r²SCAN run on tetragonal Ag₄SeF₃ (#139) finished: λ at the reflectance dip = 550 nm, R at the reflectance dip = 11 %
r²SCAN run on Ba2Au3Sn6 (P-62m) finished: λ at the reflectance dip = 520 nm, R at the reflectance dip = 55 %